DFT results

Formula  Space group  Method  Result
BaHgO2  P-6m2  HSE  theoretical band gap 3.85 eV
Sr4NiPdCu2  P-6m2  anisotropic Eliashberg theory in r2SCAN  superconducting temperature by anisotropic Eliashberg theory in r2SCAN 0.0 K
K2ZnGeS4  P42/nnm  r2SCAN+rVV10  theoretical band gap 1.78 eV
orthorhombic K3Na5PbO6  Pnma, No. 62  r²SCAN  energy of formation -1.34 eV/atom
orthorhombic ordered ZnGe0.5Si0.5As2  P2221, No. 17  DD-RSH-CAM with spin-orbit coupling  theoretical excess of the least direct gap over the band gap by DD-RSH-CAM 0.04 eV
tetragonal LiBa2AgO4  I4/mmm, No. 139  r2SCAN+rVV10  density 5.96 g/cm³; energy above competing phases 30 meV/atom; cohesive energy 4.54 eV/atom
rhombohedral PbBeGeO4  R3, No. 146  DD-r2SCANH with spin-orbit coupling  excess of the least direct gap over the band gap by DD-r2SCANH 0.02 eV
rhombohedral Rb2NaAu3Sb2  R-3m, No. 166  r²SCAN  electronic permittivity 9.56